Computed values

hybrid DFT (HSE06) gives Ga6BiPO14 (R3m) a calculated band gap of 2.30 eV.
DFT (PBEsol) gives the (110) surface of zinc-blende GaBi (F-43m) (9.0 Å film) an electron affinity of 4.00 eV.
revPBE gives the Sc_Ti defect in titanium monosilicide (Cmmm, No. 65) (1 in 16) (remark: doubtful: it includes the strain energy of another functional's geometry) a substitution energy of 0.30 eV.
PBE+D3(BJ) gives TlGaPAs(11-20) (R3m, No. 160) (6.2 Å film) (remark: doubtful: it includes the strain energy of another functional's geometry) a surface energy of 0.71 J/m².